## tetragonal intermetallic DyZn₁₂ in I4/mmm
DFT (r2SCAN) results
highest phonon energy: 35 meV

## Ca2PtGe3 in P6/mmm
PBEsol with spin–orbit coupling results
highest phonon energy: 34 meV

## tetragonal intermetallic MgPtZn₂ in I4/mmm
PBEsol with spin–orbit coupling results
highest phonon energy: 38 meV

## tetragonal Pt₅PbSi (platinum lead silicide) in P4/mmm
PBEsol with spin–orbit coupling results
highest phonon energy: 48 meV